Formula  System  Functional  Remark  Relative energy ΔE of the reactant complex (free gas + empty glass = 0) [eV]
hydrogenated a-SiCN containing 39 atom % H (Si₃₆N₂₂C₂₈H₅₄ supercell)  reaction Si-C + CH3OH → Si-OCH3 + H-C of one molecule with one Si-C bond, for one 1.96 Å Si–C bond selected for low transition-state energy, attacked Si coordinated by 1 N and 3 C, leaving C by 1 H and 3 Si, at 102°, 111° and 121° to the breaking bond  r2SCAN+rVV10  not checked against measurements; the glass is a bond-switching model  -0.29